ScAuTe2 (space group R-3m)
functional: LAK
remark: doubtful: it includes the strain energy of another functional's geometry
energy of formation: -0.85 eV/atom